Simulation summary

compound & case & theory & remark & log10 k$_{b}$ (s⁻¹ per site, unit coverages) at 300 °C \\
\hline
the reaction Si2H6* → SiH3SiH2* + H* on Ru(0001) precovered with 2.5 acac per nm² & 1.59 nm² cell, acac: acetylacetonate & harmonic transition-state theory on RPBE//rev-vdW-DF2 & an adsorbate has partly split & 8.2 \\
reaction Cu(hfac)(vtms)* → Cu(CF3C(O)CC(CF3)O)(vtms)* + H* on Al/Cu-terminated θ-CuAl2(101) & hfac: hexafluoroacetylacetonate, vtms: vinyltrimethylsilane, SiC5H12 & harmonic transition-state theory on r2SCAN+rVV10//rev-vdW-DF2 & the same calculation in rev-vdW-DF2 missed its lab check on barriers; a bond is so stretched that an adsorbate may be little more than its pieces; a much lower path may exist & -3.6 \\
reaction Ir(EtCp)(chd)* + O* → Ir(cyclo[C(CHCH3)CHCHCHCH])(chd)* + OH* on Ir(111) & chd: 1,3-cyclohexadiene & harmonic transition-state theory on rev-vdW-DF2 & this method missed its lab check on barriers; an adsorbate's ring lies on the surface, and has nearly left its metal & -19.4 \\